DFT results

At the PET-MAD-S 1.6 (machine-learned potential) level, CuAu-ordered GaInSb<sub>2</sub> shows a bulk modulus of 44 GPa. According to RPBE, PbGe [F-43m] has a bulk modulus of 30 GPa.